Simulation summary

At the linear response in PBEsol level, CaBeGe (P-6m2) shows an electron-phonon coupling λ of 0.40.

According to linear response in PBEsol, TiIn (P4/mmm) has an electron-phonon coupling λ of 0.25.

According to linear response in r²SCAN, TaH2 (Fm-3m) has an electron-phonon coupling λ of 0.87.

According to linear response in PBEsol, Hf₂PdH₂ (I4/mmm) has an electron-phonon coupling λ of 0.85.

At the linear response in PBEsol level, CaBeSi (P-6m2) shows an electron-phonon coupling λ of 0.38.